Relaxed structures from a DFT study of these cases:
- a 2-atom Zn cluster on hydroxylated α-Al2O3(0001), with 15.3 bridging OH per nm²
- a single Zn adatom on hydroxylated α-Al2O3(0001), with 15.3 bridging OH per nm²
- a 3-atom Zn cluster on hydroxylated α-Al2O3(0001), with 15.3 bridging OH per nm²
- a 4-atom Zn cluster on hydroxylated α-Al2O3(0001), with 15.3 bridging OH per nm²
- a 5-atom Zn cluster on hydroxylated α-Al2O3(0001), with 15.3 bridging OH per nm²
- a 6-atom Zn cluster on hydroxylated α-Al2O3(0001), with 15.3 bridging OH per nm²

They can include metastable forms and reference structures, such as a clean host or a free molecule. Learned potentials proposed many of the starting structures, and made any amorphous part.

A slab (Al49H21O84Zn4), relaxed in rev-vdW-DF2 with the first 35 atoms held:
158
Lattice="12.5758 0 0 -6.2879 10.891 0 0 0 26" pbc="T T F"
Al 0.001 0 2
Al 8.085 1.556 2
Al 3.594 3.112 2
Al -0.897 4.668 2
Al 7.187 6.224 2
Al 2.696 7.78 2
Al -1.796 9.336 2
O 11.002 0.59 2.137
O 1.299 1.069 2.137
O 3.871 1.453 2.137
O 6.511 2.146 2.137
O 9.383 2.625 2.137
O -0.621 3.009 2.137
O 2.019 3.702 2.137
O 4.892 4.181 2.137
O 7.464 4.565 2.137
O -2.472 5.258 2.137
O 0.401 5.737 2.137
O 2.972 6.121 2.137
O 5.612 6.814 2.137
O -4.091 7.293 2.137
O -1.519 7.677 2.137
O 1.121 8.369 2.137
O 3.994 8.848 2.137
O 6.565 9.233 2.137
O -3.37 9.925 2.137
O -0.498 10.404 2.137
O 2.074 10.788 2.137
Al 5.39 1.038 3.002
Al 0.899 2.594 3.002
Al 8.984 4.149 3.002
Al 4.492 5.705 3.002
Al 0.001 7.261 3.002
Al -4.49 8.817 3.002
Al 3.594 10.373 3.002
Al 2.696 0.519 3.301
Al 10.78 2.074 3.301
Al 6.289 3.631 3.301
Al 1.799 5.187 3.301
Al -2.695 6.743 3.3
Al 5.39 8.299 3.301
Al 0.899 9.855 3.302
O 4.274 0.067 4.3
O 6.789 0.557 4.298
O 9.599 0.934 4.298
O -0.218 1.623 4.3
O 2.299 2.114 4.297
O 5.109 2.49 4.298
O 7.868 3.178 4.3
O 10.382 3.671 4.299
O 0.617 4.047 4.297
O 3.376 4.734 4.3
O 5.891 5.225 4.296
O 8.703 5.601 4.299
O -1.117 6.29 4.302
O 1.398 6.78 4.299
O 4.209 7.157 4.297
O 6.968 7.846 4.297
O -3.091 8.336 4.297
O -0.284 8.712 4.301
O 2.476 9.401 4.3
O 4.992 9.893 4.297
O -4.774 10.269 4.297
Al 0.001 -0.001 5.18
Al 8.086 1.555 5.181
Al 3.597 3.11 5.181
Al -0.895 4.667 5.17
Al 7.187 6.223 5.176
Al 2.697 7.778 5.181
Al -1.797 9.336 5.181
Al 5.389 1.037 5.643
Al 0.9 2.592 5.639
Al 8.98 4.151 5.644
Al 4.49 5.704 5.641
Al -0.002 7.263 5.64
Al -4.495 8.821 5.639
Al 3.59 10.373 5.641
O 8.36 0.12 6.504
O 11.184 0.48 6.505
O 1.114 0.965 6.505
O 3.869 1.674 6.504
O 6.695 2.035 6.508
O 9.2 2.521 6.506
O -0.626 3.23 6.496
O 2.206 3.59 6.504
O 4.71 4.075 6.506
O 7.46 4.788 6.502
O -2.286 5.153 6.519
O 0.217 5.631 6.51
O 2.97 6.343 6.502
O 5.794 6.703 6.503
O 8.295 7.187 6.496
O -1.523 7.891 6.513
O 1.304 8.257 6.509
O 3.809 8.742 6.505
O 6.562 9.456 6.501
O -3.185 9.817 6.502
O -0.681 10.295 6.507
Al 2.697 0.517 7.438
Al 10.779 2.07 7.438
Al 6.292 3.629 7.442
Al 1.809 5.184 7.436
Al -2.713 6.748 7.433
Al 5.391 8.297 7.437
Al 0.904 9.852 7.441
Al 12.552 0.021 7.777
Al 8.062 1.577 7.78
Al 3.575 3.131 7.779
Al -0.903 4.668 7.754
Al 7.158 6.242 7.771
Al 2.675 7.801 7.78
Al -1.814 9.357 7.779
O 9.606 1.093 8.631
O 5.118 2.64 8.629
O 0.634 4.189 8.615
O 8.709 5.767 8.629
O 4.218 7.307 8.625
O -2.968 8.229 8.64
O -0.273 8.855 8.629
O -4.769 10.425 8.629
O 6.924 0.443 8.669
H 4.835 0.612 8.72
O -0.42 1.549 8.685
O 2.436 2.002 8.67
H 0.343 2.169 8.71
O 7.666 3.103 8.689
O -2.05 3.571 8.665
H 8.427 3.726 8.726
O 3.178 4.659 8.688
O 6.029 5.114 8.672
H 3.942 5.279 8.718
O -1.266 6.221 8.705
O 1.534 6.668 8.668
H -0.507 6.861 8.665
O 6.768 7.773 8.681
H 7.528 8.398 8.699
O 2.278 9.326 8.691
O 5.126 9.781 8.667
H 3.042 9.946 8.72
O -2.215 10.88 8.692
H 7.309 0.164 9.515
H 9.772 1.348 9.55
H 2.832 1.716 9.509
H 5.29 2.898 9.545
H -1.693 3.282 9.521
H 0.829 4.38 9.543
H 6.418 4.841 9.519
H 1.912 6.384 9.516
H 4.393 7.552 9.544
H -0.111 9.105 9.549
H 5.514 9.498 9.51
H -4.612 10.703 9.541
H 8.783 6.045 9.56
H -2.751 8.03 9.567
Zn -1.549 5.93 10.897
Zn 9.442 4.194 12.213
Zn -3.72 6.756 12.248
Zn -1.706 5.892 13.681

A slab (Al49H21O84Zn5), relaxed in r2SCAN+rVV10 with the first 35 atoms held:
159
Lattice="12.5758 0 0 -6.2879 10.891 0 0 0 26" pbc="T T F"
Al 0.001 0 2
Al 8.085 1.556 2
Al 3.594 3.112 2
Al -0.897 4.668 2
Al 7.187 6.224 2
Al 2.696 7.78 2
Al -1.796 9.336 2
O 11.002 0.59 2.137
O 1.299 1.069 2.137
O 3.871 1.453 2.137
O 6.511 2.146 2.137
O 9.383 2.625 2.137
O -0.621 3.009 2.137
O 2.019 3.702 2.137
O 4.892 4.181 2.137
O 7.464 4.565 2.137
O -2.472 5.258 2.137
O 0.401 5.737 2.137
O 2.972 6.121 2.137
O 5.612 6.814 2.137
O -4.091 7.293 2.137
O -1.519 7.677 2.137
O 1.121 8.369 2.137
O 3.994 8.848 2.137
O 6.565 9.233 2.137
O -3.37 9.925 2.137
O -0.498 10.404 2.137
O 2.074 10.788 2.137
Al 5.39 1.038 3.002
Al 0.899 2.594 3.002
Al 8.984 4.149 3.002
Al 4.492 5.705 3.002
Al 0.001 7.261 3.002
Al -4.49 8.817 3.002
Al 3.594 10.373 3.002
Al 2.696 0.519 3.281
Al 10.779 2.074 3.281
Al 6.289 3.631 3.282
Al 1.799 5.188 3.281
Al -2.695 6.743 3.281
Al 5.39 8.298 3.281
Al 0.899 9.854 3.282
O 4.277 0.066 4.28
O 6.789 0.558 4.279
O 9.598 0.933 4.28
O -0.216 1.623 4.281
O 2.297 2.115 4.279
O 5.108 2.488 4.279
O 7.869 3.178 4.282
O 10.382 3.672 4.28
O 0.616 4.044 4.279
O 3.377 4.733 4.282
O 5.889 5.226 4.278
O 8.701 5.599 4.281
O -1.115 6.29 4.281
O 1.398 6.782 4.28
O 4.208 7.155 4.279
O 6.97 7.845 4.279
O -3.093 8.337 4.278
O -0.284 8.711 4.28
O 2.478 9.401 4.282
O 4.99 9.895 4.279
O -4.775 10.268 4.278
Al -0.896 4.668 5.143
Al -6.287 10.889 5.149
Al 8.085 1.555 5.153
Al 3.598 3.11 5.152
Al 7.186 6.223 5.151
Al 2.697 7.779 5.154
Al -1.797 9.335 5.152
Al 5.389 1.036 5.615
Al 0.9 2.592 5.608
Al 8.978 4.152 5.613
Al 4.489 5.705 5.614
Al -0.001 7.265 5.611
Al -4.495 8.818 5.611
Al 3.59 10.373 5.614
O 8.361 0.122 6.466
O 11.187 0.48 6.471
O 1.113 0.962 6.463
O 3.867 1.676 6.46
O 6.696 2.033 6.469
O 9.199 2.521 6.463
O -0.623 3.23 6.46
O 2.203 3.59 6.469
O 4.705 4.074 6.467
O 7.459 4.788 6.464
O -2.288 5.15 6.476
O 0.213 5.632 6.465
O 2.969 6.344 6.464
O 5.795 6.703 6.465
O 8.295 7.186 6.46
O -1.523 7.893 6.469
O 1.306 8.258 6.469
O 3.808 8.743 6.467
O 6.558 9.455 6.457
O -3.183 9.813 6.459
O -0.68 10.294 6.465
Al 2.699 0.512 7.386
Al 10.773 2.071 7.38
Al 6.288 3.628 7.397
Al 1.805 5.186 7.388
Al -2.709 6.748 7.389
Al 5.389 8.297 7.395
Al 0.902 9.853 7.398
Al 12.56 0.012 7.718
Al 8.064 1.574 7.728
Al 3.576 3.126 7.724
Al -0.912 4.678 7.702
Al 7.157 6.241 7.721
Al 2.674 7.8 7.728
Al -1.814 9.357 7.724
O 6.937 0.443 8.609
O 9.613 1.116 8.58
O -0.394 1.559 8.617
O 2.445 1.995 8.606
H 0.361 2.175 8.577
O 5.113 2.653 8.57
O 7.663 3.098 8.624
O -2.034 3.563 8.609
O 0.622 4.214 8.566
O 3.169 4.647 8.629
O 6.038 5.11 8.611
O 8.706 5.78 8.576
O -1.286 6.218 8.629
O 1.543 6.664 8.607
H -0.54 6.851 8.596
O 4.213 7.325 8.573
O 6.763 7.766 8.621
O -2.955 8.229 8.588
H 7.513 8.384 8.644
O -0.277 8.871 8.569
O 2.272 9.319 8.63
O 5.143 9.787 8.612
O -4.763 10.433 8.559
O -2.219 10.876 8.623
H 4.821 0.601 8.659
H 8.408 3.721 8.656
H 3.923 5.261 8.674
H 3.025 9.933 8.666
H 2.817 1.684 9.438
H -1.638 3.236 9.426
H 7.301 0.173 9.456
H 9.746 1.384 9.492
H 5.273 2.885 9.486
H 0.757 4.519 9.47
H 6.407 4.843 9.457
H 8.796 6.063 9.492
H 1.899 6.399 9.46
H 4.382 7.566 9.483
H -2.691 8.025 9.492
H -0.118 9.099 9.486
H 5.518 9.516 9.455
H -4.601 10.64 9.484
Zn -1.519 6.1 10.931
Zn 0.217 1.336 11.18
Zn 2.074 3.408 11.412
Zn 9.358 4.088 11.528
Zn -0.557 3.795 11.632

A slab (Al49H21O84Zn5), relaxed in r2SCAN+rVV10 with the first 35 atoms held:
159
Lattice="12.5758 0 0 -6.2879 10.891 0 0 0 26" pbc="T T F"
Al 0.001 0 2
Al 8.085 1.556 2
Al 3.594 3.112 2
Al -0.897 4.668 2
Al 7.187 6.224 2
Al 2.696 7.78 2
Al -1.796 9.336 2
O 11.002 0.59 2.137
O 1.299 1.069 2.137
O 3.871 1.453 2.137
O 6.511 2.146 2.137
O 9.383 2.625 2.137
O -0.621 3.009 2.137
O 2.019 3.702 2.137
O 4.892 4.181 2.137
O 7.464 4.565 2.137
O -2.472 5.258 2.137
O 0.401 5.737 2.137
O 2.972 6.121 2.137
O 5.612 6.814 2.137
O -4.091 7.293 2.137
O -1.519 7.677 2.137
O 1.121 8.369 2.137
O 3.994 8.848 2.137
O 6.565 9.233 2.137
O -3.37 9.925 2.137
O -0.498 10.404 2.137
O 2.074 10.788 2.137
Al 5.39 1.038 3.002
Al 0.899 2.594 3.002
Al 8.984 4.149 3.002
Al 4.492 5.705 3.002
Al 0.001 7.261 3.002
Al -4.49 8.817 3.002
Al 3.594 10.373 3.002
Al 2.697 0.519 3.28
Al 10.778 2.076 3.28
Al 6.289 3.631 3.282
Al 1.797 5.188 3.282
Al -2.694 6.742 3.281
Al 5.39 8.297 3.281
Al 0.899 9.854 3.282
O 4.276 0.064 4.281
O 6.789 0.559 4.279
O 9.598 0.933 4.282
O -0.218 1.621 4.279
O 2.297 2.115 4.277
O 5.105 2.488 4.278
O 7.867 3.176 4.28
O 10.383 3.67 4.279
O 0.612 4.044 4.281
O 3.377 4.733 4.28
O 5.891 5.227 4.278
O 8.699 5.601 4.279
O -1.114 6.288 4.281
O 1.4 6.782 4.279
O 4.207 7.157 4.279
O 6.971 7.844 4.28
O -3.092 8.339 4.279
O -0.283 8.712 4.28
O 2.479 9.4 4.281
O 4.992 9.896 4.278
O -4.773 10.269 4.277
Al 0.002 -0.001 5.138
Al 8.084 1.555 5.154
Al 3.595 3.111 5.151
Al -0.9 4.668 5.155
Al 7.187 6.221 5.154
Al 2.696 7.778 5.156
Al -1.793 9.333 5.151
Al 5.39 1.036 5.613
Al 0.896 2.599 5.608
Al 8.978 4.151 5.613
Al 4.488 5.704 5.613
Al 0 7.26 5.615
Al -4.49 8.814 5.611
Al 3.587 10.374 5.614
O 8.358 0.12 6.467
O 11.186 0.482 6.48
O 1.11 0.967 6.46
O 3.87 1.673 6.463
O 6.692 2.031 6.47
O 9.192 2.518 6.463
O -0.624 3.225 6.473
O 2.203 3.591 6.465
O 4.707 4.073 6.465
O 7.461 4.788 6.466
O -2.288 5.145 6.466
O 0.215 5.628 6.47
O 2.973 6.345 6.467
O 5.794 6.701 6.468
O 8.298 7.187 6.467
O -1.521 7.897 6.464
O 1.305 8.257 6.47
O 3.809 8.747 6.469
O 6.56 9.453 6.453
O -3.183 9.815 6.469
O -0.685 10.299 6.473
Al 2.7 0.523 7.38
Al 10.762 2.081 7.386
Al 6.289 3.627 7.398
Al 1.801 5.186 7.396
Al -2.695 6.736 7.394
Al 5.387 8.292 7.387
Al 0.902 9.851 7.4
Al 12.564 0.002 7.693
Al 8.06 1.572 7.729
Al 3.576 3.137 7.721
Al -0.916 4.689 7.731
Al 7.162 6.24 7.727
Al 2.674 7.799 7.731
Al -1.812 9.345 7.72
O -4.759 10.433 8.538
O 6.935 0.444 8.614
O 9.612 1.106 8.57
O -0.371 1.551 8.633
O 2.437 2.003 8.585
H 0.377 2.182 8.58
O 5.108 2.65 8.571
O 7.66 3.096 8.626
O 10.518 3.557 8.587
H 8.408 3.716 8.648
O 0.623 4.202 8.571
O 3.169 4.651 8.627
O 6.03 5.112 8.605
O 8.702 5.769 8.573
O -1.325 6.207 8.63
O 1.544 6.666 8.608
O 4.216 7.337 8.578
O 6.765 7.769 8.623
O -2.949 8.226 8.605
H 7.53 8.37 8.646
O -0.277 8.876 8.571
O 2.27 9.32 8.629
O 5.162 9.789 8.624
O -2.213 10.873 8.643
H 4.828 0.601 8.669
H 3.921 5.266 8.665
H -0.575 6.825 8.662
H 3.018 9.939 8.669
H 5.584 9.439 9.418
H 7.293 0.176 9.465
H 9.737 1.311 9.503
H 2.774 1.787 9.462
H 5.265 2.875 9.489
H -1.823 3.346 9.496
H 0.797 4.421 9.487
H 6.383 4.846 9.458
H 8.865 6.018 9.484
H 1.903 6.402 9.459
H 4.367 7.593 9.489
H -2.597 7.961 9.46
H -0.108 9.089 9.49
H -4.636 10.665 9.463
Zn -0.582 1.35 10.846
Zn -2.807 10.377 11.14
Zn -5.531 10.008 11.699
Zn 4.436 10.218 11.822
Zn 2.026 1.605 11.885

A slab (Al49H21O84Zn5), relaxed in r2SCAN+rVV10 with the first 35 atoms held:
159
Lattice="12.5758 0 0 -6.2879 10.891 0 0 0 26" pbc="T T F"
Al 0.001 0 2
Al 8.085 1.556 2
Al 3.594 3.112 2
Al -0.897 4.668 2
Al 7.187 6.224 2
Al 2.696 7.78 2
Al -1.796 9.336 2
O 11.002 0.59 2.137
O 1.299 1.069 2.137
O 3.871 1.453 2.137
O 6.511 2.146 2.137
O 9.383 2.625 2.137
O -0.621 3.009 2.137
O 2.019 3.702 2.137
O 4.892 4.181 2.137
O 7.464 4.565 2.137
O -2.472 5.258 2.137
O 0.401 5.737 2.137
O 2.972 6.121 2.137
O 5.612 6.814 2.137
O -4.091 7.293 2.137
O -1.519 7.677 2.137
O 1.121 8.369 2.137
O 3.994 8.848 2.137
O 6.565 9.233 2.137
O -3.37 9.925 2.137
O -0.498 10.404 2.137
O 2.074 10.788 2.137
Al 5.39 1.038 3.002
Al 0.899 2.594 3.002
Al 8.984 4.149 3.002
Al 4.492 5.705 3.002
Al 0.001 7.261 3.002
Al -4.49 8.817 3.002
Al 3.594 10.373 3.002
Al 2.695 0.518 3.281
Al 10.78 2.075 3.282
Al 6.29 3.631 3.281
Al 1.797 5.187 3.281
Al -2.695 6.742 3.281
Al 5.391 8.299 3.281
Al 0.899 9.855 3.281
O 4.275 0.066 4.28
O 6.79 0.559 4.278
O 9.597 0.932 4.28
O -0.216 1.622 4.282
O 2.297 2.118 4.281
O 5.107 2.49 4.278
O 7.869 3.176 4.28
O 10.383 3.669 4.278
O 0.616 4.045 4.281
O 3.375 4.732 4.283
O 5.889 5.225 4.278
O 8.699 5.6 4.277
O -1.115 6.289 4.279
O 1.4 6.783 4.28
O 4.206 7.155 4.28
O 6.97 7.844 4.28
O -3.092 8.339 4.277
O -0.283 8.712 4.28
O 2.479 9.4 4.28
O 4.992 9.893 4.279
O -4.775 10.269 4.278
Al 3.596 3.11 5.146
Al -0.899 4.667 5.149
Al 2.695 7.78 5.147
Al 8.086 1.554 5.155
Al 7.189 6.221 5.153
Al -1.797 9.334 5.152
Al -6.287 10.89 5.153
Al 5.391 1.037 5.611
Al 0.894 2.594 5.614
Al 8.979 4.148 5.613
Al 4.493 5.705 5.61
Al -0.004 7.266 5.612
Al -4.493 8.815 5.612
Al 3.592 10.373 5.612
O 8.361 0.115 6.469
O 11.186 0.476 6.468
O 1.114 0.966 6.468
O 3.867 1.676 6.46
O 6.696 2.034 6.465
O 9.198 2.516 6.466
O -0.621 3.234 6.468
O 2.199 3.592 6.489
O 4.701 4.075 6.471
O 7.461 4.787 6.462
O -2.291 5.145 6.466
O 0.21 5.633 6.459
O 2.97 6.335 6.469
O 5.799 6.7 6.462
O 8.3 7.186 6.464
O -1.52 7.901 6.466
O 1.308 8.261 6.472
O 3.809 8.739 6.467
O 6.566 9.458 6.464
O -3.189 9.812 6.466
O -0.686 10.298 6.463
Al 2.693 0.512 7.388
Al 10.779 2.071 7.395
Al 6.297 3.627 7.396
Al 1.779 5.192 7.382
Al -2.696 6.742 7.395
Al 5.402 8.296 7.387
Al 0.891 9.856 7.392
Al 12.554 0.018 7.727
Al 8.065 1.575 7.73
Al 3.587 3.113 7.709
Al -0.931 4.686 7.717
Al 7.168 6.243 7.725
Al 2.689 7.79 7.713
Al -1.82 9.354 7.723
O 6.928 0.445 8.592
H 4.828 0.599 8.641
O 9.605 1.093 8.568
O -0.425 1.542 8.621
O 2.465 2.005 8.625
O 5.118 2.659 8.571
O 7.663 3.097 8.623
O -2.05 3.555 8.606
O 0.614 4.24 8.595
O 3.199 4.658 8.645
O 6.032 5.114 8.595
H 3.955 5.28 8.611
O 8.706 5.766 8.566
O -1.322 6.209 8.623
O 1.538 6.679 8.581
H -0.578 6.834 8.648
O 4.227 7.31 8.554
O 6.763 7.764 8.62
O -2.948 8.225 8.604
O -0.277 8.89 8.58
O 2.302 9.324 8.631
O 5.135 9.776 8.604
H 3.049 9.953 8.616
O -4.769 10.445 8.573
O -2.218 10.88 8.619
H 0.324 2.159 8.663
H 8.414 3.712 8.66
H 7.516 8.378 8.661
H 2.89 1.677 9.425
H 7.207 0.23 9.489
H 9.772 1.309 9.486
H 5.277 2.889 9.489
H -1.692 3.287 9.457
H 0.656 4.61 9.482
H 6.376 4.846 9.455
H 8.865 5.986 9.484
H 1.8 6.46 9.486
H 4.438 7.503 9.471
H -2.595 7.96 9.456
H -0.167 9.179 9.491
H 5.487 9.506 9.457
H -4.623 10.699 9.486
Zn 2.82 4.412 10.851
Zn 2.021 9.158 11.032
Zn 1.102 2.479 11.508
Zn 3.11 6.859 11.591
Zn 5.056 5.221 11.713

A slab (Al49H21O84Zn5), relaxed in r2SCAN+rVV10 with the first 35 atoms held:
159
Lattice="12.5758 0 0 -6.2879 10.891 0 0 0 26" pbc="T T F"
Al 0.001 0 2
Al 8.085 1.556 2
Al 3.594 3.112 2
Al -0.897 4.668 2
Al 7.187 6.224 2
Al 2.696 7.78 2
Al -1.796 9.336 2
O 11.002 0.59 2.137
O 1.299 1.069 2.137
O 3.871 1.453 2.137
O 6.511 2.146 2.137
O 9.383 2.625 2.137
O -0.621 3.009 2.137
O 2.019 3.702 2.137
O 4.892 4.181 2.137
O 7.464 4.565 2.137
O -2.472 5.258 2.137
O 0.401 5.737 2.137
O 2.972 6.121 2.137
O 5.612 6.814 2.137
O -4.091 7.293 2.137
O -1.519 7.677 2.137
O 1.121 8.369 2.137
O 3.994 8.848 2.137
O 6.565 9.233 2.137
O -3.37 9.925 2.137
O -0.498 10.404 2.137
O 2.074 10.788 2.137
Al 5.39 1.038 3.002
Al 0.899 2.594 3.002
Al 8.984 4.149 3.002
Al 4.492 5.705 3.002
Al 0.001 7.261 3.002
Al -4.49 8.817 3.002
Al 3.594 10.373 3.002
Al 2.695 0.518 3.281
Al 10.78 2.074 3.282
Al 6.29 3.631 3.281
Al 1.797 5.188 3.28
Al -2.695 6.743 3.281
Al 5.391 8.299 3.283
Al 0.899 9.854 3.282
O 4.276 0.065 4.279
O 6.79 0.56 4.277
O 9.597 0.933 4.278
O -0.214 1.621 4.28
O 2.298 2.118 4.278
O 5.107 2.489 4.277
O 7.87 3.176 4.28
O 10.382 3.672 4.276
O 0.615 4.045 4.278
O 3.378 4.732 4.28
O 5.89 5.227 4.278
O 8.699 5.6 4.278
O -1.115 6.289 4.276
O 1.4 6.783 4.277
O 4.206 7.154 4.28
O 6.97 7.844 4.279
O -3.092 8.339 4.277
O -0.286 8.712 4.278
O 2.48 9.399 4.279
O 4.993 9.895 4.278
O -4.776 10.268 4.277
Al 3.597 3.11 5.14
Al -0.899 4.667 5.143
Al 8.087 1.554 5.154
Al 7.188 6.222 5.152
Al 2.695 7.78 5.152
Al -1.798 9.335 5.152
Al -6.287 10.889 5.154
Al 5.393 1.034 5.61
Al 0.897 2.593 5.613
Al 8.98 4.148 5.612
Al 4.492 5.706 5.608
Al -0.005 7.267 5.606
Al -4.495 8.818 5.612
Al 3.592 10.372 5.614
O 8.362 0.12 6.465
O 11.186 0.476 6.468
O 1.114 0.966 6.467
O 3.867 1.673 6.456
O 6.697 2.032 6.467
O 9.2 2.521 6.468
O -0.625 3.231 6.456
O 2.209 3.596 6.474
O 4.708 4.074 6.469
O 7.464 4.789 6.466
O -2.29 5.145 6.473
O 0.208 5.632 6.452
O 2.97 6.335 6.47
O 5.794 6.699 6.467
O 8.296 7.186 6.462
O -1.522 7.896 6.466
O 1.306 8.258 6.461
O 3.807 8.739 6.467
O 6.565 9.456 6.465
O -3.187 9.814 6.463
O -0.683 10.297 6.465
Al 2.693 0.513 7.393
Al 10.781 2.071 7.391
Al 6.302 3.628 7.393
Al 1.779 5.193 7.368
Al -2.703 6.745 7.388
Al 5.393 8.296 7.392
Al 0.901 9.852 7.391
Al 12.552 0.019 7.726
Al 8.066 1.574 7.726
Al 3.592 3.105 7.695
Al -0.916 4.673 7.704
Al 7.166 6.243 7.724
Al 2.677 7.801 7.726
Al -1.819 9.356 7.723
O 0.632 4.218 8.545
O 6.936 0.443 8.604
O 9.607 1.104 8.568
O -0.425 1.542 8.621
O 2.452 2.018 8.6
O 5.122 2.651 8.555
O 7.662 3.095 8.625
O -2.031 3.563 8.62
O 3.23 4.665 8.633
O 6.033 5.113 8.601
H 3.982 5.294 8.583
O 8.71 5.774 8.573
O -1.291 6.216 8.617
O 1.531 6.668 8.567
H -0.546 6.846 8.579
O 4.214 7.312 8.566
O 6.763 7.763 8.622
O -2.957 8.227 8.585
H 7.513 8.38 8.65
O -0.281 8.877 8.569
O 2.269 9.316 8.626
O 5.136 9.776 8.602
O -4.77 10.448 8.573
O -2.224 10.875 8.62
H 4.816 0.598 8.654
H 0.331 2.152 8.661
H 8.413 3.711 8.668
H 3.021 9.931 8.659
H 7.303 0.171 9.448
H -1.641 3.266 9.446
H 9.776 1.339 9.48
H 2.775 1.757 9.468
H 5.307 2.807 9.481
H 0.726 4.437 9.483
H 6.369 4.848 9.46
H 8.838 6.031 9.49
H 1.704 6.476 9.495
H 4.376 7.532 9.483
H -2.68 8.006 9.48
H -0.128 9.126 9.48
H 5.495 9.507 9.451
H -4.607 10.688 9.485
Zn 2.878 4.437 10.685
Zn -1.464 6.173 11.066
Zn 0.703 5.087 11.983
Zn 1.798 2.877 12.385
Zn 2.865 4.985 13.216

A slab (Al49H21O84Zn5), relaxed in r2SCAN+rVV10 with the first 35 atoms held:
159
Lattice="12.5758 0 0 -6.2879 10.891 0 0 0 26" pbc="T T F"
Al 0.001 0 2
Al 8.085 1.556 2
Al 3.594 3.112 2
Al -0.897 4.668 2
Al 7.187 6.224 2
Al 2.696 7.78 2
Al -1.796 9.336 2
O 11.002 0.59 2.137
O 1.299 1.069 2.137
O 3.871 1.453 2.137
O 6.511 2.146 2.137
O 9.383 2.625 2.137
O -0.621 3.009 2.137
O 2.019 3.702 2.137
O 4.892 4.181 2.137
O 7.464 4.565 2.137
O -2.472 5.258 2.137
O 0.401 5.737 2.137
O 2.972 6.121 2.137
O 5.612 6.814 2.137
O -4.091 7.293 2.137
O -1.519 7.677 2.137
O 1.121 8.369 2.137
O 3.994 8.848 2.137
O 6.565 9.233 2.137
O -3.37 9.925 2.137
O -0.498 10.404 2.137
O 2.074 10.788 2.137
Al 5.39 1.038 3.002
Al 0.899 2.594 3.002
Al 8.984 4.149 3.002
Al 4.492 5.705 3.002
Al 0.001 7.261 3.002
Al -4.49 8.817 3.002
Al 3.594 10.373 3.002
Al 2.697 0.519 3.281
Al 10.78 2.076 3.28
Al 6.288 3.631 3.281
Al 1.798 5.188 3.283
Al -2.694 6.743 3.281
Al 5.39 8.297 3.282
Al 0.899 9.853 3.282
O 4.277 0.064 4.28
O 6.789 0.56 4.276
O 9.598 0.933 4.278
O -0.216 1.62 4.279
O 2.297 2.115 4.277
O 5.105 2.488 4.278
O 7.867 3.177 4.277
O 10.383 3.671 4.276
O 0.612 4.043 4.279
O 3.377 4.732 4.279
O 5.891 5.228 4.276
O 8.696 5.6 4.278
O -1.113 6.288 4.279
O 1.4 6.783 4.278
O 4.206 7.157 4.278
O 6.971 7.845 4.279
O -3.091 8.339 4.277
O -0.283 8.712 4.278
O 2.481 9.4 4.28
O 4.993 9.897 4.278
O -4.774 10.268 4.277
Al 8.084 1.555 5.143
Al -6.284 10.889 5.14
Al 3.595 3.111 5.152
Al -0.898 4.668 5.152
Al 7.185 6.223 5.152
Al 2.696 7.777 5.155
Al -1.793 9.333 5.154
Al 5.387 1.037 5.612
Al 0.898 2.595 5.608
Al 8.978 4.156 5.606
Al 4.488 5.706 5.612
Al -0.001 7.26 5.614
Al -4.488 8.814 5.611
Al 3.592 10.372 5.612
O 8.359 0.119 6.459
O 11.19 0.482 6.477
O 1.114 0.962 6.468
O 3.87 1.677 6.465
O 6.693 2.034 6.472
O 9.191 2.52 6.452
O -0.624 3.223 6.467
O 2.202 3.587 6.466
O 4.704 4.074 6.461
O 7.461 4.785 6.466
O -2.287 5.147 6.46
O 0.214 5.627 6.467
O 2.973 6.345 6.466
O 5.795 6.702 6.464
O 8.299 7.186 6.466
O -1.519 7.9 6.465
O 1.305 8.257 6.468
O 3.809 8.746 6.469
O 6.562 9.452 6.457
O -3.184 9.813 6.465
O -0.681 10.301 6.468
Al 2.708 0.517 7.393
Al 10.762 2.082 7.369
Al 6.279 3.632 7.388
Al 1.801 5.184 7.393
Al -2.692 6.74 7.39
Al 5.388 8.292 7.392
Al 0.899 9.85 7.392
Al 8.067 1.562 7.705
Al 3.573 3.132 7.723
Al -0.916 4.69 7.725
Al 7.164 6.243 7.723
Al 2.671 7.798 7.728
Al -1.816 9.353 7.725
Al 6.287 10.884 7.696
O 6.951 0.453 8.619
O 9.615 1.109 8.554
O -0.361 1.555 8.626
O 2.438 2.003 8.598
H 0.39 2.185 8.57
O 5.116 2.662 8.571
O 7.691 3.105 8.617
O 10.514 3.559 8.564
H 8.437 3.735 8.582
O 0.622 4.2 8.562
O 3.169 4.651 8.622
O 6.025 5.116 8.585
O 8.703 5.765 8.568
O -1.324 6.205 8.624
O 1.542 6.664 8.602
O 4.213 7.336 8.572
O 6.761 7.765 8.621
O -2.945 8.222 8.604
H 7.516 8.375 8.65
O -0.276 8.884 8.568
O 2.27 9.322 8.623
O 5.153 9.798 8.613
O -4.759 10.432 8.558
O -2.22 10.874 8.625
H 4.817 0.6 8.668
H 3.92 5.267 8.65
H -0.572 6.819 8.659
H 3.024 9.933 8.664
H 7.338 0.155 9.447
H -2.578 7.949 9.448
H 9.708 1.355 9.485
H 2.765 1.746 9.463
H 5.248 2.91 9.49
H -1.894 3.379 9.497
H 0.78 4.394 9.486
H 6.3 4.891 9.48
H 8.86 6.01 9.48
H 1.893 6.392 9.452
H 4.375 7.572 9.485
H -0.108 9.118 9.48
H 5.511 9.511 9.458
H -4.571 10.599 9.481
Zn -0.693 1.393 10.679
Zn 7.49 3.034 11.072
Zn 9.765 2.195 11.986
Zn 11.131 0.314 12.874
Zn -0.534 2.641 12.911
